First-principles data

Task: estimate the PBEsol result for TiO2 in the rutile structure with Ti partially replaced by Sc and Mo (2 and 1, respectively, in 8 formula units) (lowest-energy config. found, stress = 0, s.g. Imm2, ideal-rutile axes a ≤ b) (remark: not checked against measurements).
Answer: lattice constant a 4.673 Å, lattice constant b 4.673 Å, lattice constant c 3.030 Å, volume per formula unit 33.05 Å³ and largest deviation of a cell angle from 90° 2.7 degrees

Q: What does r²SCAN on r²SCAN+rVV10 cells give for amorphous Si4O5N2 (remark: a learned potential made the glass)?
A: The static dielectric constant is 4.71 and the electronic dielectric constant is 2.55.

Task: estimate the HSE06 (relaxed in HSE06) result for a-In-Ga-O (In:Ga = 3:1) containing an O_i defect (site relaxing to a peroxide at q = 0, d(O–Ga) = 2.04 Å and d(O–In) = 2.14 Å on the first O, d(O–In) = 2.16, 2.32, 2.40 Å on the second) (remark: a learned potential made the glass; not checked against measurements, and a related check on crystals missed; the RPA puts such levels lower in energy; one site in one model).
Answer: transition level below conduction band (0/-2) 0.49 eV

Q: What does ωB97M-V//ωB97X-D3(BJ) give for gaseous Ni(NMe2) (name: (dimethylamido)nickel)?
A: The ground-state spin multiplicity is 2.

Q: What does PBE0-D3(BJ)//ωB97X-D3(BJ) give for gaseous SiMe2(NHMe) (name: dimethyl(methylamido)silicon) (remark: not checked against measurements)?
A: The vertical ionization energy is 6.62 eV, the adiabatic ionization energy is 5.57 eV, the vertical electron affinity is 0.04 eV, the adiabatic electron affinity is 0.61 eV and the anion vertical detachment energy is 1.35 eV.

Q: What does optB86b-vdW give for a T-phase SnS2 homobilayer with parallel AA stacking (stacking notation starts at the bottom, capitals mark anions) (remark: not checked against measurements; sensitive to the choice of valence shells)?
A: The interlayer spacing between the facing atomic planes is 2.928 Å.

Task: estimate the r²SCAN+rVV10 result for Hf(NMe2)4 adsorbed on Ge(100)-(2×1), with one Cl on each dimer atom (non-dissociative adsorption, θ = 0.78 nm⁻²) (remark: the gap nearly closes, so it's sensitive to the cell and method; at best metastable, as a reacted form is lower in r2SCAN+rVV10).
Answer: net Bader charge on the adsorbate 0.12 e and vacuum level shift on adsorption -0.46 eV

Task: estimate the r²SCAN+SOC + Boltzmann transport with a constant relaxation time result for Ag4SrSb2 (R-3m, No. 166) (structure optimized with r2SCAN) (remark: the same calculation in r2SCAN missed its lab check on Hall coefficients for a constant mean free path; the mean Hall coefficient's sign depends on the scattering that is assumed).
Answer: ordinary weak-field Hall coefficient at 295 K (negative if electron-like) (field along a) -26.9 ×10⁻¹⁰ m³/C, ordinary weak-field Hall coefficient at 295 K (negative if electron-like) (field along c) 45.2 ×10⁻¹⁰ m³/C and ordinary weak-field Hall coefficient at 295 K (negative if electron-like) (averaged over directions) -2.84 ×10⁻¹⁰ m³/C

Q: What does CCSD(T)//ωB97X-D3(BJ) give for the polar dissociation of an isolated CH2Br molecule to CHBr⁺ and H⁻ by electron impact (remark: not checked against measurements)?
A: The thermochemical threshold energy at 0 K is 12.57 eV.

Task: estimate the r²SCAN+rVV10 result for the band of the C-C stretch of CH bonded to two C (mixed with the bend of CH bonded to two C; the highest in wavenumber of 3 such; 2 modes per cell) at the reacting site after the step aniline → NHPh* + H* (aniline dissociates at a bond to H) on pristine Cu(111) slab (supercell cross-section 0.9 nm²) (remark: such values missed their lab check in r2SCAN+rVV10; the product may have lower forms).
Answer: harmonic wavenumber (intensity-weighted mean) 1595 cm-1 and harmonic wavenumber with D in place of H 1555 cm-1

Task: estimate the DD-r²SCAN result for a complex of the silicon vacancy and the carbon vacancy in 4H-SiC (cubic-like C and Si lattice sites, q = -1: m_tot = 1 μ_B, q = -2: m_tot = 0 μ_B, metastable geometry used for q = -2) (remark: such values missed their lab check).
Answer: emission width at 0 K (electron capture at charge -1) 0.40 eV and emission width at 0 K (hole capture at charge -2) 0.38 eV

Q: What does r²SCAN-D4//ωB97X-D3(BJ) give for the gas-phase dissociative ionization e⁻ + ZrEtCl2 → ZrCl2⁺ + C2H5 + 2 e⁻ (remark: not checked against measurements)?
A: The thermochemical threshold energy at 0 K is 10.05 eV.

Task: estimate the RPBE ΔSCF on r²SCAN+rVV10 geometries result for an O atom (bonded to H and O) of intact adsorbed H2O2 on pristine iridium (111) substrate (adsorbed at a surface density of 0.98 × 10¹⁴ per cm²) (remark: at best metastable, as a reacted form is lower).
Answer: core-level O 1s binding energy (from the Fermi level, calibrated to one measured line) 531.61 eV

Q: What does r²SCAN+rVV10 give for substitutional H_O defect at the (010) 180° domain wall of Pca2_1 HfO2 (locally Pbca wall with tetragonal-mode reversal but no polar-layer shift, moving with O going through the metal plane, one q = +1 defect per 53 Å² of wall, located at (0.25, 0.75, 0.25) in the non-polar parent cell, 3-fold O site) (remark: not checked against measurements)?
A: The barrier for the same area of wall without the defect is 0.826 eV.

Task: estimate the RPBE on rescaled r²SCAN geometries result for a free-standing 0.81 nm thick (111) film of RhSi (P2_13, No. 198) (12-atomic-layer slab, asymmetrically terminated, top ending in Rh and truncated 0.81 Å above the next Si layer, 300 K, J ∥ [1-21]) (remark: not checked against measurements; very sensitive to the Fermi level).
Answer: ballistic conductance per width 2.60 G₀/nm, ballistic conductance per cross-sectional area 0.245 ×10¹⁵ S/m², ratio to the bulk's ballistic conductance per area 2.34 and ratio to the bulk's conductivity (at the same constant relaxation time) 1.18

Q: What does r2SCAN give for an O atom (bonded to 2 In and 2 Ga; 3.22 Å from the defect) at interstitial H (charge -1; as a hydroxyl; nearest metals Ga at 2.4 Å, In at 2.5 Å, Ga at 2.8 Å, Ga at 2.9 Å and In at 3.0 Å) in In-Ga-Zn oxide (amorphous, 1:2:1 metal atomic ratio) (remark: not checked against measurements; a learned potential made the glass; it may ionize in a larger cell; metals trap two of the electrons, and in HSE06 such forms are almost never as stable as charge +1; includes a lasting rearrangement of the glass; without the cell's charged background, about 0.2 eV higher per unit of positive charge; with the core hole its sign may differ)?
A: The initial-state O 1s binding-energy shift (relative to its element's mean in the defect-free film) is -0.14 eV and the initial-state O 1s binding-energy shift (relative to the same atom without the defect) is 0.13 eV.